Computed values

cubic Ru (Fm-3m) (tensile axis ∥ [211], all other σij = 0) was studied in r²SCAN (remark: past the first instability in r2SCAN), where its transverse strain (perpendicular to the load and to [01-1], at 20% tensile strain) equals -3.9 %, its transverse strain (perpendicular to the load and to [01-1], at 21.2% tensile strain) equals -4.4 % and its transverse strain (perpendicular to the load and to [01-1], at 22.5% tensile strain) equals -5.1 %.